Calculations on Ba5 S4 Te1 in Immm with MACE-MPA-0 (machine-learned potential) yield an elastic Debye temperature of 233.5 K.

Calculations on Cu1 Ni4 Pt2 Rh1 in I4/mmm with r2SCAN+rVV10 yield a net moment of 0.57 μB per atom.

With hybrid DFT (HSE06), we obtain for a Mg-on-Ag substitution in Ag1 Cu2 Sb1 Se4 in I-42m (1 out of 4) a density of states within about 0.4 eV of the Fermi level of 0.164 states/eV per atom.

Calculations on an Ag4 Al3(100) slab in Immm (slab thickness = 7.6 Å) with DFT (LDA) (remark: doubtful: it includes the strain energy of another functional's geometry) yield a surface energy of 1.24 J/m².

With DFT (PBEsol), we obtain for Ga1 Hf1 Ti1 Zn1 in I-4m2 an elastic Debye temperature of 321.3 K.

With r2SCAN+D3(BJ), we obtain for a 2D sheet of Pt1 S6 Sn2 in C2/m (2L) a cleavage energy of 0.33 J/m².

Calculations on an Ag2 Ti1(10-11) slab in P6/mmm (slab thickness = 6.7 Å) with HISS (remark: doubtful: it includes the strain energy of another functional's geometry) yield a surface energy of 1.18 J/m².

Calculations on a Co2 O7 P2(110) slab in C2/m (slab thickness = 10.0 Å) with LDA+U yield a largest spin moment on one atom of 2.655 μB.

With DFT (r2SCAN), we obtain for a neutral S vacancy (site 1 of 3) in Zn4S3Te in R3m (32-atom cell, from the pure elements) a defect formation energy of 4.14 eV.

Calculations on a 2D sheet of Se2 Te1 in R-3m (5L) with PBEsol+D3(BJ) (remark: doubtful: the gap is so narrow that the bands may be crossed or inverted) yield a calculated band gap of 0.13 eV.

Calculations on a Na-on-Ca substitution in Ba1 Ca1 In1 Zn1 in F-43m (1 out of 8) with rev-vdW-DF2 (remark: doubtful: it includes the strain energy of another functional's geometry) yield a substitution energy of 0.83 eV.

Calculations on a Se4 Si1 Y5(100) slab in I4/m (slab thickness = 18.1 Å) with DFT (LDA) yield a density of states within about 0.2 eV of the Fermi level of 0.402 states/eV per atom.

With PET-MAD-S 1.6 (machine-learned potential), we obtain for a Si3 U1(111) slab in Pm-3m (slab thickness = 11.5 Å) a surface energy of 1.48 J/m².

Calculations on an Al6 Co1 Cu3(11-20) slab in P3m1 (slab thickness = 8.1 Å) with DFT (r2SCAN) yield a work function of 4.67 eV.

Calculations on an Y-on-In substitution in thortveitite-type In2Si2O7 (1 out of 8) with r2SCAN+D3(BJ)-ATM yield a substitution energy of -5.44 eV.

With DFT (PBEsol), we obtain for a Br6 Cd1 Sb1 Tl1(11-20) slab in P312 (slab thickness = 10.7 Å) an ionization potential of 6.48 eV.